| formula | symmetry | method | energy of formation [eV/atom] | experiment |
|---|---|---|---|---|
| Ag7 Br9 | No. 44 | HSEsol | -0.35 | - |
| Mn2 O3 | No. 148 | r²SCAN+U | -1.99 | Mn2 O3 (bixbyite, Ia-3): formation enthalpy = -959 kJ/mol (298 K) |